## Hf2 O8 V1 W1 (Pm, no. 6), at the lattice parameters of WTi2VO8
r2SCAN results
net spin moment: 0.17 μB/atom

## Be12 V1 (I4/mmm, no. 139), (001) plane strained biaxially by +1%
PBEsol results
net spin moment: 0.03 μB/atom